DFT results

DFT-r2SCAN predicts that one impact of a neutral 25 eV H atom on clean Cu(111) (impact along the surface normal, target point offset 0.1 Å from the highest Cu, initial lateral distances 0.10 Å to top Cu and 1.36 Å to subsurface Cu (2.1 Å deep), substrate temperature 0 K, at the time of maximum force on the incident particle) (remark: not checked against measurements; the pseudopotentials make the closest collision's repulsion too high; one trajectory, not a mean; leaves out the loss to the electrons, which may be larger) has a system potential energy measured from that of the unperturbed target and the free projectile of 24.31 eV. RPBE on r2SCAN geometries predicts that one impact of a neutral 5 eV Cl atom on single MoS2 sheet (incident along the normal, on a line that passes 1.44 Å from S at the top and 1.89 Å from S at the top, slab at 0 K, at the moment of the greatest force on the projectile) (remark: not checked against measurements; one trajectory, not a mean) has a system potential energy measured from that of the unperturbed target and the free projectile of 4.16 eV.